Calculated properties

a mean-field microkinetic model on r2SCAN+rVV10//rev-vdW-DF2 (worse than guessing on published processes) run on thermal ALD of Ru on Ru(10-15) from Ru(cymene)(chd), then H2, doses: 10 Pa for 2 s then 100 Pa for 10 s, with 5 s purges, chd: 1,3-cyclohexadiene, cymene: p-cymene (remark: this model missed its lab check; every site acts as a step edge in the model; the precursor already loosens a ligand as it lands; the model has no sink for the precursor's carbon, so any that stays limits growth; self-limited growth, with solid C favoured) finished: net Ru deposition per ALD cycle at 200 °C = 1.5 atoms/nm², net Ru deposition per ALD cycle at 300 °C = 3.7 atoms/nm², net Ru deposition per ALD cycle at 400 °C = 8.2 atoms/nm²